Computed values

At the LDA on r2SCAN+rVV10 geometries level, a free-standing (001) film of 6 cation layers cut from polar orthorhombic (Pca21) HfO2 (polar axis c, 1×2 cell, with 2 × (OH⁻ added on the positive face and H⁺ added on the negative face), doped with 1 Zr for Hf per 52 Å² cell, dopants in the outermost cation layer at the polarization's negative face) (remark: the same calculation in r2SCAN+rVV10 missed its lab check) shows a segregation energy from the film's middle (negative if favorable) of -0.113 eV per Zr.